Simulation summary

r2SCAN shifted to the HSE06 gap gives monoclinic potassium copper fluoride (KCu2F5) (C2/c) a refractive index at 22° from [001] at a wavelength of 589 nm of 1.47, a refractive index for 589 nm light polarised parallel to the b-axis of 1.56 and a 589 nm refractive index along an indicatrix axis inclined at 59° to a of 1.58.

r²SCAN gives half-Heusler LuNiSb (F-43m) an E(VB) − E(VB−1) of 0.00 eV.

r2SCAN+U predicts that monoclinic actinium magnesium chromium oxide (Ac2MgCrO6) (P21/c) has a depth of the other spin channel's band edge below the valence band maximum of 0.66 eV and a fully spin-polarised energy range at the bottom of the conduction band of 1.47 eV.

r2SCAN+U+rVV10 predicts that CsPbCo2Cl8 (R-3) has a m(Pb) of 0.07 μB and a m(Co) of 2.61 μB.

r²SCAN gives Fe4BiAs12 (Im-3) a largest local spin moment inside an integration sphere of 1.35 μB and a relative energy of the lowest-lying non-altermagnetic spin structure (lowest altermagnet taken as zero) of -9.1 meV per magnetic atom.

r²SCAN predicts that tetragonal La2Pd3AuSn4 intermetallic (P-4m2) has an Au 5d PDOS per atom integrated over occupied states of 9.6, a mean energy of the filled gold 5d states measured from the Fermi level of -5.03 eV, a Sn 5s PDOS per atom integrated over occupied states of 1.4, a mean energy of the filled tin 5s states measured from the Fermi level of -7.69 eV, a Sn 5p PDOS per atom integrated over occupied states of 2.8 and a mean energy of the filled tin 5p states measured from the Fermi level of -2.92 eV.

r2SCAN+U predicts that monoclinic Cu2Ge(PO4)2(OH)2·4H2O (P21/c) has a H 1s PDOS per atom integrated over occupied states of 0.3, a hydrogen 1s band centre (filled states only, valence band top at zero) of -6.75 eV, a P 3p PDOS per atom integrated over occupied states of 1.1, a phosphorus 3p band centre (filled states only, valence band top at zero) of -5.21 eV, an O 2p PDOS per atom integrated over occupied states of 5.0 and an oxygen 2p band centre (filled states only, valence band top at zero) of -3.33 eV.

r2SCAN+rVV10 gives orthorhombic strontium zinc antimonide (SrZnSb2) (Pnma) an electric field gradient (EFG) V_zz at strontium nuclei of 0.82 ×10²¹ V/m², a Sr-site field-gradient asymmetry parameter of 0.71, an unsigned quadrupole coupling constant (QCC) of Sr of 6.04 MHz, a highest pure quadrupole resonance frequency of strontium of 0.965 MHz, an electric field gradient (EFG) V_zz at zinc nuclei of -1.31 ×10²¹ V/m² and a Zn-site field-gradient asymmetry parameter of 0.37.